When Cs2CuAuO4 [Amm2] is calculated with PBEsol, the bulk modulus is 32 GPa.
We ran PBEsol+DMFT on LiVOsSi [F-43m] and found that its largest persistent d-electron local moment in the paramagnet is 0.000 μB and its maximum equal-time d-shell moment is 1.778 μB.
We ran r²SCAN+D3(BJ) on Cu2Bi2O2SSe [P4mm] (-1.2% uniaxial strain along [001]) and found that its unit-cell edge length a is 3.886 Å, its cell length c is 8.634 Å, its calculated density is 8.764 g/cm^3, its ⟨dNN⟩ is 2.347 Å, its minimum distance from S to its nearest neighbors is 2.342 Å and its longest S bond length in the first coordination shell is 2.342 Å.
We ran HISS on ZrCuAl5 [P4/mmm] (remark: without LO-TO splitting) and found that its highest optical phonon frequency at Γ is 339 cm-1.
When Ag3P [Pmmn] is calculated with optB88-vdW, the N(E) within ~0.2 eV of EF is 0.218 states/eV per atom.
When Fe3PtNi2 [P3m1] is calculated with r2SCAN, the enthalpy of formation is -0.01 eV per atom.
We ran PBEsol on ZrTiSi [P-62m] and found that its frequency of the lowest Γ-point optical mode (negative values denote imaginary frequencies) is 163.3 cm-1, its phonon-limited basal-plane resistivity at 300 K is 75.44 uOhm cm, its 300 K lattice-scattering resistivity along c is 17.90 uOhm cm, its EPC constant λ is 0.210 and its electronic mean free path at T = 300 K is 6.662 nm.
When In2SbBi [I-42d] is calculated with PBEsol, the enthalpy of formation is -0.01 eV per atom.
When Nb2CSi [Pmn2_1] is calculated with PET-OMat-S (machine-learned potential), the G_VRH is 96.32 GPa, the VRH-averaged elastic modulus E is 242.0 GPa, the ν_VRH is 0.256, the polycrystalline longitudinal sound velocity is 6.700 km/s, the vt (polycrystal) is 3.836 km/s and the θD from elastic constants is 522.4 K.
We ran r²SCAN+D3(BJ) on MoWNb2S4Se4 [Pmm2] and found that its mean atomic volume is 20.0 A^3/atom.
When YSc2In3Te4S2 [C2] is calculated with HSE06, the mean atomic volume is 29.5 A^3/atom.
When half-Heusler MnCoTe (-3% uniaxial strain along [111]) is calculated with r2SCAN, the frequency of the lowest Γ-point optical mode (negative values denote imaginary frequencies) is 186.6 cm-1.
We ran r²SCAN+D4 on Sb2O2S [P2_1/m] and found that its enthalpy of formation is -0.97 eV per atom.
When Mn4S3Se [Cm] (on the lattice of Cd4S3Se) is calculated with PBEsol (remark: without LO-TO splitting), the highest optical phonon frequency at Γ is 234 cm-1.
When Si7Ge5P16 [P1] is calculated with r²SCAN+D3(BJ)-ATM (remark: doubtful), the ε∞ (isotropic average) is 12.75 and the directionally averaged long-wavelength refractive index is 3.570.
When Ta2Mn2Ir3Rh [Fmmm] is calculated with PET-OMat-S (machine-learned potential), the G_VRH is 122.1 GPa, the VRH-averaged elastic modulus E is 306.3 GPa, the highest Γ-point phonon frequency of the simulation cell is 248.7 cm-1, the ΔH_mix relative to TaMnIr2 (P4/mmm) and TaMnRh2 (P4/mmm) is -4.592 meV per atom, the ν_VRH is 0.254 and the polycrystalline longitudinal sound velocity is 4.775 km/s.
We ran HSE06 on Zn8S3Se5 [R3m] and found that its enthalpy of formation is -0.90 eV per atom.
When CdCo3O4 [P-4m2] is calculated with TPSS (remark: not the ground state), the N(E) within ~0.2 eV of EF is 0.344 states/eV per atom, the spin polarization near the Fermi level is -16.59 % and the maximum spin magnetic moment on a single atom is 2.519 μB.
When Ca2MgPd2 [C2/m] is calculated with r²SCAN+D3(BJ), the mean atomic volume is 22.1 A^3/atom.
We ran optB88-vdW on TiP2O6F2 [P-3m1] (-1.5% biaxial strain in the (0001) plane) (remark: doubtful: it relaxed to a cell whose proportions differ from the given one's by over 8%) and found that its strain energy per atom is 4.597 meV per atom and its mean in-plane stress (negative in compression) is -3.680 GPa.
When CsNbO3 [P4mm] is calculated with HSE06, the calculated band gap is 3.03 eV.
We ran RPA@r²SCAN on SrPdP [P-6m2] and found that its enthalpy of formation is -1.04 eV per atom.
We ran MACE-MPA-0 (machine-learned potential) on NiAgPb4 [P4/mmm] and found that its enthalpy of formation is 0.09 eV per atom.
When Cu2CdSnSTe3 [Cm] (at 1 GPa) is calculated with PBEsol, the frequency of the lowest Γ-point optical mode (negative values denote imaginary frequencies) is 42.47 cm-1.